HSE06 hybrid DFT run on CaBa₂B₂S₆ (C2/m) finished: average S nearest-neighbor distance = 1.812 Å
r2SCAN+D3(BJ) run on ZrTeS₂ (Pm) finished: average S nearest-neighbor distance = 2.349 Å, average Te nearest-neighbor distance = 2.771 Å
HSE06 hybrid DFT run on Ca₃SO₅ (Imm2) finished: average S nearest-neighbor distance = 1.710 Å
r2SCAN+D3(BJ) run on Hf₂Te₃SCl₄ (Cm) finished: average S nearest-neighbor distance = 2.410 Å, average Te nearest-neighbor distance = 2.606 Å
HSE06 hybrid DFT run on Sb4SiSe4S4 (Imm2) finished: average S nearest-neighbor distance = 2.338 Å
r2SCAN meta-GGA run on BaAg2GeSeS3 (Cm) finished: average S nearest-neighbor distance = 2.220 Å, average Se nearest-neighbor distance = 2.357 Å
r2SCAN meta-GGA run on Cu2HfSeS2 (P21/m) finished: average S nearest-neighbor distance = 2.283 Å, average Se nearest-neighbor distance = 2.363 Å
r2SCAN meta-GGA run on thallium(I) trithiocarbonate (C2/c) finished: average S nearest-neighbor distance = 1.714 Å
r2SCAN meta-GGA run on Zn₂SrRb₂S₄ (C2/m) finished: average S nearest-neighbor distance = 2.343 Å
HSE06+D3 run on As₄O₂Se₃S (Cm) finished: average S nearest-neighbor distance = 2.213 Å, average Se nearest-neighbor distance = 2.408 Å
r2SCAN+rVV10 run on SnGeS3 (P21/c) finished: average S nearest-neighbor distance = 2.217 Å
HSE06+D3 run on As₄O₂SeS₃ (Cm) finished: average S nearest-neighbor distance = 2.266 Å, average Se nearest-neighbor distance = 2.364 Å